Simulation summary

substrate-free Hf₀.₅Zr₀.₅O₂ film 5 cation layers thick, cut parallel to the (1̄11) plane of the monoclinic P21/c crystal, interleaved Hf and Zr planes, top and bottom surfaces each with 3 HCl adsorbed per 44 Å² cell by r2SCAN+rVV10 (remark: not checked against measurements; sensitive to the arrangement of H; the k-mesh can miss a band edge) → mean ionization potential (IP) of the top and bottom surfaces 8.09 eV, Eea averaged over the two sides 4.45 eV, calculated energy gap (counting any surface states) 3.65 eV
alpha-Al₂O₃, Oᵢ–Oᵢ center, defect charge -1, electron spin 1/2, point symmetry ~C1 by HSE06 (remark: this charge is never the stable one) → total spin population on the Al atoms -0.02 electrons, total spin population on the O atoms 1.02 electrons